Calculated properties

| compound | space group | case | method | result |
|---|---|---|---|---|
| Sc4CS2 | Cmmm | - | r2SCAN+rVV10 | enthalpy of formation -1.51 eV/atom |
| rhombohedral LaOF | - | - | DFT-r2SCAN | hole polaron level above the VBM 2.06 eV; self-trapping energy for holes 0.612 eV |
| GeW2O8 | P2/c | - | DFT-HSE06 | net magnetization 0.00 μB per atom |
| orthorhombic GaCsP(001) slab | Immm | - | r2SCAN+rVV10 | work function φ 1.79 eV |
| tetragonal SnAl$_{2}$Se | I-42d | - | DFT-r2SCAN | enthalpy of formation -0.29 eV/atom |
| tetragonal FeTi$_{4}$ | I4/m | - | DFT-r2SCAN | site magnetic moment (max.) 1.13 μB; μ$_{0M}$ 0.11 T; magnitude of the spin polarization at the Fermi level 0.00 %; energy advantage of parallel spin alignment over the best alternative arrangement 8 meV per magnetic atom |
| cubic ordered Mg$_{0.75}$Hg$_{0.25}$S | P-43m | - | DFT-r2SCAN | hole polaron level above the VBM 1.17 eV; self-trapping energy for holes 0.224 eV |
| Rb2HgO2 | I4/mmm | - | DFT-HSE06 | calculated band gap 3.52 eV |
| G-phase Co$_{16}$Sc$_{6}$Si$_{7}$ | - | - | DFT-r2SCAN | √⟨v_F²⟩ 1.18 10⁵ m/s; unscreened plasma frequency along a 1.44 eV; Drude plasma frequency for E ∥ b 1.44 eV; intraband plasma frequency for c-axis polarisation 1.44 eV |
| monoclinic La$_{2}$SiO$_{4}$CN$_{2}$ | P2$_{1}$/c | - | DFT-r2SCAN | optical dielectric constant calculated with r2SCAN 3.87 |
| orthorhombic ZnNd$_{3}$N | Pnma | - | DFT-r2SCAN | mass per unit volume 7.05 g/cc; formation energy with respect to competing phases -34 meV per atom; total density of states (TDOS) at E$_{F}$ 0.25 per eV per atom |
| Ti4TaMo | C2/m | - | DFT-r2SCAN | enthalpy of formation -0.02 eV/atom |
| rhombohedral VRh$_{15}$Co$_{8}$S$_{32}$ | R-3m | - | DFT-r2SCAN | calculated band gap 0.24 eV |
| BaMg2Sb2 | P-3m1 | neutral Mg vacancy | r2SCAN+rVV10 | total magnetic moment change ΔM upon vacancy formation 1.21 μB |
| monoclinic Nb$_{4}$PdCo$_{2}$Se$_{12}$ | C2/m | - | r2SCAN+rVV10 | mass per unit volume 6.32 g/cc; formation energy with respect to competing phases -6 meV per atom; E$_{coh}$ 4.69 eV/atom; total density of states (TDOS) at E$_{F}$ 0.10 per eV per atom |
| tetragonal Ga$_{7}$PdLa$_{2}$ | P4mm | - | DFT-r2SCAN | V/N 20.1 Å³/atom |